First-principles data

Compound, Space group, Case, Functional, Remark, Result, measured
CrO8W2Y, P2/c, -, HSE06 hybrid DFT, -, computed least direct gap 0.89 eV, -
C24H36N2NiO8, P1, -, r2SCAN+rVV10, -, other spins edge below the valence band top 0.56 eV; other spins edge above the conduction band bottom 0.75 eV, -
HfNi2P2Y, P63/mmc, -, r2SCAN meta-GGA, -, states at Fermi level with spin-orbit coupling 0.40 per eV per atom; cohesive energy with spin-orbit coupling 5.57 eV/atom, -
Mg5Y4Zr, P4/mmm, -, r2SCAN meta-GGA, -, states at the Fermi level per eV per atom of its element (Y 4d) 1.33; states at the Fermi level per eV per atom of its element (Zr 4d) 0.88, -
Ir2Mg3Y4, P2/m, -, r2SCAN meta-GGA, -, width of hyperbolic range 0.00 eV; mean interband ε2 from 800 to 2500 nm 37, -
InNb2V, P4/mmm, -, r2SCAN meta-GGA, -, volume 18 Å³/atom, -
MoTaW2, Immm, -, r2SCAN meta-GGA, -, states at the Fermi level per eV per atom of its element (Ta 5d) 0.30; states at the Fermi level per eV per atom of its element (W 5d) 0.30; states at the Fermi level per eV per atom of its element (Mo 4d) 0.27, -
Co3Ni12Pt, P4/mmm, -, r2SCAN meta-GGA, -, net magnetic moment 0.9 μB/atom, -
Eu3O6Tc, R-3, 151Eu Mössbauer spectrum, r2SCAN meta-GGA, -, isomer shift against EuF3 (Eu) -3.2 mm/s, -
AgMg6Ni2, Immm, -, r2SCAN meta-GGA, -, "electrons per atom (filled shells, Ni 3d) 9.2; band centre from the Fermi level (filled shells, Ni 3d) -1.70 eV; electrons per atom (filled shells, Ag 4d) 9.9; band centre from the Fermi level (filled shells, Ag 4d) -5.43 eV", -
CuSe7SnTb3, P63, -, r2SCAN meta-GGA, 4f levels left out, gap slope with pressure 28.8 meV/GPa; computed gap slope with log volume -1.54 eV; computed least direct gap slope with log volume -1.56 eV; hydrostatic bulk modulus 53.6 GPa, -
CoFe2Pt8, C2/m, -, r2SCAN meta-GGA, -, states at the Fermi level per eV per atom of its element (Fe 3d) 0.70; states at the Fermi level per eV per atom of its element (Co 3d) 0.84; states at the Fermi level per eV per atom of its element (Pt 5d) 0.59, -
CrMnFeGe, F-43m, -, r2SCAN meta-GGA, -, formation energy 0.0 eV/atom, -
As4F13Tl, I-4, -, r2SCAN meta-GGA, -, "electrons per atom (filled shells, As 4p) 1.3; band centre from the valence band top (filled shells, As 4p) -3.71 eV; electrons per atom (filled shells, F 2p) 5.5; band centre from the valence band top (filled shells, F 2p) -3.20 eV", -
FeHfKS3, P21/m, -, r2SCAN meta-GGA, -, mean spins with what they induce (Fe) 3 μB, -
GeNi2, P4/nmm, -, r2SCAN meta-GGA, -, field gradient Vzz (Ge) -5.48 ×10²¹ V/m²; field gradient's asymmetry (Ge) 0.00; quadrupole coupling size (Ge) 26.0 MHz; highest NQR line (Ge) 4.33 MHz, -
Ge2NaPd2, I4/mmm, -, r2SCAN meta-GGA, -, mean Bader basin volume (Na) 9.2 Å³; mean Bader basin volume (Pd) 21.4 Å³; mean Bader basin volume (Ge) 20.2 Å³, -
Nd2O7Pt2, Fd-3m, -, r2SCAN meta-GGA, -, distance to the next valence band 0.00 eV, -
AgNi2Te3, P-3m1, -, r2SCAN meta-GGA, -, colour CIELAB (L*) 80; colour CIELAB (a*) -2; colour CIELAB (b*) 5; colour CIELAB (C*) 6, -
Ag2AsSbSe4, Imma, -, r2SCAN meta-GGA, -, reflectance (450 nm) 67 %; reflectance (550 nm) 62 %; reflectance (633 nm) 63 %; reflectance (650 nm) 62 %, -
Au7Pd3, C2/m, -, r2SCAN meta-GGA, -, absorption of a small sphere in water (400 to 700 nm) 20 μm²/μm³; absorption of a small sphere in water (700 to 1350 nm) 5.4 μm²/μm³, -
Ir2Ga9, P21/c, -, r2SCAN meta-GGA, "metallic, and in good metals electrons carry most of the heat", bulk over shear modulus 1.71; longitudinal sound speed 4.56 km/s; transverse sound speed 2.61 km/s; mean sound speed 2.90 km/s; Debye temperature 340 K; minimum lattice thermal conductivity 0.84 W/(m K), "Ir2Ga9 (Rh2Ga9 type, Pc): Debye temperature = 325 K"
Fe3HfSi2, C2/m, -, r2SCAN meta-GGA, -, "electrons per atom (filled shells, Hf 5d) 3.2; band centre from the Fermi level (filled shells, Hf 5d) -2.84 eV; electrons per atom (filled shells, Fe 3d) 6.8; band centre from the Fermi level (filled shells, Fe 3d) -2.72 eV; electrons per atom (filled shells, Si 3p) 3.1; band centre from the Fermi level (filled shells, Si 3p) -4.08 eV", -
MnNi4Y, F-43m, -, r2SCAN+SOC, -, "orbital moments (spins along a, Mn) 0.005 μB; orbital moments (spins along a, Ni) 0.030 μB", -